Simulation summary

We ran DD-r2SCANH on OsO4 (I-42m) and found that its computed band gap is 6.6 eV.
We ran r2SCAN on Pb4CdSTe4 (R-3m) (+0.8% biaxial strain in the (0001) plane) (remark: without LO-TO splitting) and found that its top optical phonon is 186 cm-1.
When damiaoite (PtIn<sub>2</sub>) is calculated with HSEsol, the lowest optical phonon at the zone centre (negative if imaginary) is 141.9 cm⁻¹.
We ran rSCAN on BaCu<sub>2</sub>AsP (No. 107) (with the lattice vectors of BaRh<sub>2</sub>AsP) and found that its density of states within about 0.2 eV of the Fermi level is 0.511 states/eV per atom.
When Ba<sub>2</sub>LaTaO<sub>6</sub> (No. 12) (P = 5 GPa) is calculated with HSE06, the computed smallest direct gap is 5.343 eV.
We ran HSE06 on NaLiAu<sub>2</sub>Pb<sub>2</sub>Te<sub>4</sub> (No. 3) (ε_[100] = -1%, uniaxial) and found that its volume is 31 Å³/atom.
When Ta<sub>2</sub>Nb<sub>2</sub>CN (No. 156) is calculated with r2SCAN, the energy of formation is -0.8 eV/atom.
When Hg<sub>2</sub>Zn<sub>3</sub>S<sub>4</sub>Se (No. 119) is calculated with HSE06, the mean electron mass is 0.14 m_e.